DFT results

1. clean Cu(111) surface, reaction [C6H6N]* + Ir(MeCp)(chd) → MeCp* + [C6H6N]Ir(chd) (Ir(MeCp)(chd) = (1,3-cyclohexadiene)(methylcyclopentadienyl)iridium) at a full inhibitor layer of aniline (bound by aniline → C6H6N* + ½ H2; 5.4 per nm²), less one molecule per cell,, in-plane cell area 1.48 nm², pressure of the gas 10 Pa: transition-state theory on rev-vdW-DF2//r2SCAN+rVV10 (remark: not checked against measurements; an inhibitor lifts off the surface, over an unknown barrier; from a constrained structure, not a true saddle; includes a rearrangement of the surface; the products lie above the transition state; the top may be a constrained point on the way into the layer; with estimated vibrations) Arrhenius activation energy of the surface reaction starting from the adsorbed state at 250 °C 2.33 eV, lg(k/s⁻¹) for the reaction starting from the adsorbed state, 250 °C -8.7, log k$_{b}$ (base 10, backward reaction, s⁻¹) at 250 °C 5.7, log10 of the reactive uptake coefficient at 250 °C -23.2
2. clean W(110) surface, tris(cyclopentadienyl)lanthanum adsorbed on a full inhibitor layer of butanethiol (bound by BuSH → C4H9S* + ½ H2; 6.1 per nm²), in-plane cell area 1.48 nm², pressure of the gas 10 Pa: transition-state theory on optB88-vdW//r2SCAN+rVV10 (remark: not checked against measurements; with estimated vibrations) base-10 logarithm of the equilibrium fractional coverage of the intact adsorbate at 250 °C, without reactions -6.7
3. Si-H-terminated α-cristobalite SiO$_{2}$(101) (4.9 groups/nm²), reaction Si-H* + Ru(PhEt)(Et-chd) → Si-Ru(Et-chd)(PhEt·H)* (Ru(PhEt)(Et-chd) = (1-ethyl-1,4-cyclohexadiene)(ethylbenzene)ruthenium), in-plane cell area 1.63 nm², pressure of the gas 10 Pa: transition-state theory on ωB97M-V//r2SCAN+rVV10 (remark: r2SCAN+rVV10 missed its lab check on sticking probabilities; a lower path may exist; the path runs on past a lower product; the product can fall back, so it assumes a further step that takes 1 s; with estimated vibrations) log10 of the net turnover frequency in s⁻¹ at 150 °C, neglecting competing reactions -18.3, log10 of the net turnover frequency in s⁻¹ at 250 °C, neglecting competing reactions -17.4, log10 of the net turnover frequency in s⁻¹ at 350 °C, neglecting competing reactions -16.8, log10 of the net turnover frequency in s⁻¹ at 450 °C, neglecting competing reactions -16.3
4. (111)-oriented TiN terminated by a full monolayer of NH instead of the next plane of nitrogen, (cyclopentadienyl)tris(dimethylamido)hafnium adsorbed, 0.93 nm² periodic slab model: rev-vdW-DF2//r2SCAN+rVV10 (remark: not checked against measurements) molecular E$_{ads}$, negative for exothermic adsorption -0.79 eV
5. clean Ru(0001) surface, RuO4 adsorbed on a full inhibitor layer of octylphosphonic acid (bound by OctPO3H2 → PC8H18O3* + ½ H2; 5.7 per nm²), 1.57 nm² periodic slab model: transition-state theory on optB88-vdW//r2SCAN+rVV10 (remark: not checked against measurements; with estimated vibrations) Arrhenius activation energy for molecular desorption (250 °C) 0.84 eV, log10 of the rate coefficient for molecular desorption in s⁻¹ at 150 °C 5.3, log10 of the rate coefficient for molecular desorption in s⁻¹ at 250 °C 7.3, log10 of the rate coefficient for molecular desorption in s⁻¹ at 350 °C 8.6
6. aminated m-HfO$_{2}$(001) (3.8 μ-NH$_{2}$ and 3.8 μ-OH per nm²), reaction [C6H5N]H* + HfCl4 → [C6H5N]HfCl3* + HCl at a full inhibitor layer of aniline (bound by aniline + NH2* → C6H6N* + NH3; 3.8 per nm²), less one molecule per cell,, 1.06 nm² periodic slab model: HSE06-D3(BJ)//r2SCAN+rVV10 (remark: not checked against measurements; the slab has a lower form) overall reaction energy, separated reactants to separated products -0.65 eV